Calculated properties

- AgNaF2 (R-3m): HSE06@PBE theoretical band gap 3.3 eV